First-principles data

crystal & system & theory & remark & distance from Si to its nearest bonded Co neighbour [angstrom] & largest bonded Si–Co distance [angstrom] & Si-Si bond distance [angstrom] & Si–N bond length to the adsorbate [angstrom] \\
\hline
Si-terminated bare CoSi$_2$(111) surface (outermost trilayer Si-Co-Si) & surface Si atom (bonded to 3 Co and Si, and to N of the adsorbate; 1.4 Å below the adsorbate-free surface's top heavy atom) beside adsorbed atomic N, adsorbed at an areal density of 0.91/nm² & r2SCAN+rVV10 & a bond of the surface opens & 2.27 & 2.28 & 2.53 & 1.89 \\